Computed values

| Crystal | Symmetry | Theory | Result |
|---|---|---|---|
| Ta3Mo7 | C2/m | r2SCAN | unscreened free-carrier plasma energy ħω_p 7.07 eV; lowest of the three principal unscreened plasma energies 6.80 eV; lowest plasmon excitation energy 11.44 eV; plasmonic figure of merit −ε′/ε″ at 633 nm 0.06; α_s (opaque sample) 34 %; daylight transmission at 10 nm thickness 17 % |
| RbBa2ReO6 | P2_1/c | r²SCAN shifted to the HSE06 gap | refractive index n for 589 nm light polarised at 7° to the c axis 2.14; n_b(589 nm) 2.17; index of refraction at 589 nm approximately perpendicular to the bc-plane 2.17 |